First-principles data

According to DFT-r2SCAN, VSeS in R3m (remark: the magnetic order is undecided) has a magnetic moment per atom of 0.37 μB per atom.

According to r2SCAN+U, CaCrO4 in I41/amd has a magnetic moment per atom of 0.00 μB per atom.

According to DFT-r2SCAN, Re2Mo3W3Zr4 in P-6m2 has a magnetic moment per atom of 0.00 μB per atom.

At the DFT-r2SCAN level, YSrTe2 in R-3m shows a magnetic moment per atom of 0.00 μB per atom.

At the r2SCAN+rVV10 level, NaLuP2S6 in C2 shows a magnetic moment per atom of 0.00 μB per atom.

According to DFT-r2SCAN, Ir3Cr in I4/mmm has a magnetic moment per atom of 0.00 μB per atom.

At the DFT-PBEsol level, Zr6Ba2N9 in P-31m shows a magnetic moment per atom of 0.00 μB per atom.

At the r2SCAN+U level, HfMnCaO4 in Pmc21 shows a magnetic moment per atom of 0.00 μB per atom.